compound & space group & case & theory & remark & result \\
\hline
hydroxylated α-cristobalite SiO2(101) (single silanols, 4.9 OH/nm²) & - & band of the bend of CH bonded to two C and Hf (the 4th highest in wavenumber of 5 such; 2 modes per cell) at the reacting site before the step O-Hf(C5H5)(OH)2* + H2O → O-Hf(OH)3* + CpH (earlier: HfCp(NMe2)3 binds at O-H and loses NMe2 as HNMe2, then H2O replaces the grafted group's NMe2 with OH, releasing HNMe2 (twice)), 1.6 nm² cell & r²SCAN+rVV10 & such values missed their lab check in r2SCAN+rVV10 & harmonic wavenumber of the band's lowest mode 907 cm-1; harmonic wavenumber of the band's highest mode 921 cm-1 \\
a Ga vacancy near the interface of HfO2 on GaAs(110) & - & 3.3 Å into the GaAs from interface 2, the lower (110) face of GaAs against HfO2, at a site bonded to 4 As & HSE06 hybrid DFT & one site in one model; a metastable level; the defect moves or rebonds away from this site; includes a wider rearrangement of the stack; not converged with the cell's size; this method missed its lab check & transition level above valence band of GaAs (+3/+2) 0.43 eV; transition level below conduction band of GaAs (+3/+2) 0.82 eV; transition level above valence band of amorphous HfO2 (+3/+2) 3.57 eV; transition level below conduction band of amorphous HfO2 (+3/+2) 1.98 eV \\
gas-phase abstraction by NH2 from the copper amidinate Cu(iPr-amd), yielding Cu(CH3CH(CH3)NC(CH2)NCH(CH3)CH3) and NH3 & - & iPr-amd: N,N'-diisopropylacetamidinate & transition-state theory with Eckart tunneling on PBE0-D3(BJ)//ωB97X-D3(BJ) & not checked against measurements; overstated, as the saddle lies below the reactants; the pair may be trapped as a complex & log10 of the rate constant in cm³ molecule⁻¹ s⁻¹ (100 °C, high-pressure limit) -12.7; log10 of the rate constant in cm³ molecule⁻¹ s⁻¹ (200 °C, high-pressure limit) -13.1; log10 of the rate constant in cm³ molecule⁻¹ s⁻¹ (300 °C, high-pressure limit) -13.3; log10 of the rate constant in cm³ molecule⁻¹ s⁻¹ (400 °C, high-pressure limit) -13.5 \\
F/Ag(111) with 20.8 F atoms nm⁻² adsorbed on the originally clean surface & - & 0.86 nm² cell & r²SCAN+rVV10 & a rebuilt layer, which a real surface needn't reach & mean Bader charge before the modification (surface Ag bonded to 3 F of the added atoms) 0.01 e; mean Bader charge after the modification (surface Ag bonded to 3 F of the added atoms) 0.35 e; mean length of the intact back bonds to Ag before the modification (surface Ag bonded to 3 F of the added atoms) 2.881 Å; mean length of the intact back bonds to Ag after the modification (surface Ag bonded to 3 F of the added atoms) 2.866 Å \\
inward hopping of B at the Si termination of tetragonal WSi2(112) & - & 1.2 B atoms/nm², from its most stable site on the surface to that up to 2.15 Å deep & BEEF-vdW on rescaled rev-vdW-DF2 geometries & not checked against measurements; metastable, as a structure with a displaced host atom lies lower; not the effective barrier, as the route passes a lower minimum that would trap the atom & energy of the saddle point relative to the starting site (without zero-point energy) 0.18 eV \\
As solute atom at the Σ9 (114) symmetric tilt grain boundary about the [1-10] axis in body-centred cubic Mo & - & most stable site, one solute atom per 0.84 nm² & r2SCAN meta-GGA & - & shortest As-Mo distance from the solute 2.55 Å; Bader charge of the As solute -1.03 e; Voronoi volume of the As solute 14.8 Å³ \\
the reaction Ir(CH2CHCHCH2)(Cp)* → Ir(CH2CHCCH2)(Cp)* + H* on Ir(111) precovered with 1.9 (Cp) per nm² & - & 1.61 nm² cell & harmonic transition-state theory on RPBE//rev-vdW-DF2 & the layer has a lower arrangement that the search missed; any barrier to entering the layer is left out; may be too fast, as any rise to the separated fragments isn't counted & log10 of the reaction probability per collision from the gas (300 °C, if the layer doesn't block it) -14.8 \\
Ga-on-Si substitution near the SiO2/polar Al0.25Ga0.75N interfaces & - & 1.8 Å into the amorphous SiO2 from interface 1, the metal face, (0001), of Al0.25Ga0.75N against SiO2, at a site bonded to 4 O & r2SCAN meta-GGA & one site in one model; shallow levels aren't counted & stable charge with the Fermi level at the VBM of Al0.25Ga0.75N 0.00 e; stable charge with the Fermi level at the CBM of Al0.25Ga0.75N -1 e \\
amorphous GeS2 network & - & reaction S-S + HCl → S-Cl + H-S of one molecule with one S-S bond, lowest found in a search over such bonds & rev-vdW-DF2 on r²SCAN+rVV10 geometries & the same calculation in r2SCAN+rVV10 missed its lab check on reaction energies; a learned potential made the glass & reaction energy (from the free gas and the empty glass, negative if favourable) -0.24 eV \\
MoSSe/MoSSe bilayer (AbA BcB, bottom layer S-Mo-Se, top layer Se-Mo-S, both read upward) & - & under a vertical pressure of 2 GPa, sites lettered from the bottom, anions in capitals & r²SCAN+rVV10 & not checked against measurements & interlayer spacing between the facing atomic planes 3.086 Å; electrostatic potential step (vacuum above minus below) -58.0 mV; interlayer shear mode of rigid layers 23.2 cm-1; interlayer breathing mode of rigid layers 41.9 cm-1; splitting of the top two valence bands at K 69 meV; mean electrostatic potential at the upper layer's atoms minus the lower's -54.5 mV \\
clean MgO(100) slab & - & surface O atom (bonded to 5 Mg, and to Ti of the adsorbate; 0.2 Å above the adsorbate-free surface's top heavy atom) beside intact adsorbed Ti(OiPr)4, coverage 0.57 per nm² & PBEsol ΔSCF on r²SCAN+rVV10 geometries & its lab check passed, but had no case like this & core-level O 1s binding energy (from the vacuum level of the adsorbate-free surface, calibrated to one measured line) 535.31 eV; core-level O 1s binding-energy shift (relative to the substrate's own line) 1.27 eV \\
amorphous Ga-Zn oxide (Ga:Zn = 1:2) & - & Zn atom (bonded to 3 O; to 4 O without the defect; 1.84 Å from the defect) at an O vacancy (charge 0; the missing O was bonded to 1 Ga and 3 Zn; nearest metals Zn at 1.4 Å, Zn at 1.8 Å, Zn at 1.8 Å, Ga at 3.2 Å and Zn at 3.2 Å) & r2SCAN meta-GGA & such values missed their lab check; a learned potential made the glass; includes a lasting rearrangement of the glass & quadrupole coupling C_Q of ⁶⁷Zn -15.2 MHz; field-gradient asymmetry η 0.67 \\
ZrSiO4 & I41/amd & F on O's site next to interstitial H, charge +1, spin 1/2, about C1 symmetry, nucleus: Si with 4 O at 1.60 to 1.73 Å, 3.11 Å from the atom with the most spin & HSE06 hybrid DFT & this charge is never the stable one; the isotropic part lacks core polarization & principal ²⁹Si hyperfine value (smallest in size) -0.99 MHz; principal ²⁹Si hyperfine value (middle in size) -1.37 MHz; principal ²⁹Si hyperfine value (largest in size) -2.21 MHz \\
Pd2Si & P-62m & vacancy-assisted potassium migration, on Pd's site, paired with a vacancy of Pd & r2SCAN meta-GGA & not checked against measurements; the host rearranges differently round the pair and the lone vacancy & solute-vacancy binding energy (positive if they attract) 0.52 eV \\
beta-Si3N4 & P63/m & Al on Si's site next to Mg on Si's site, in its lowest form at each charge & HSE06 hybrid DFT & the pair may not be bound; the supercell may bias an open shell's anisotropy; not checked against measurements & slope of the formation energy with tensile biaxial strain in the (001) plane (charge -2, Fermi level at the valence band top) -345 meV/%; slope of the formation energy with tensile strain under uniaxial stress along [100] (charge -2, Fermi level at the valence band top, minimum over orientations) -155 meV/%; slope of the formation energy with tensile strain under uniaxial stress along [100] (charge -2, Fermi level at the valence band top, maximum over orientations) -49 meV/% \\
monolayer MoS2, with one top S in 16 missing & - & reaction AlMe3 → AlMe2* + Me* (dissociative adsorption), 1.40 nm² cell & HSE06-D3(BJ)//r²SCAN+rVV10 & not checked against measurements; the path was followed in a higher electronic state & reaction energy (from the separated reactants to the product) -0.15 eV \\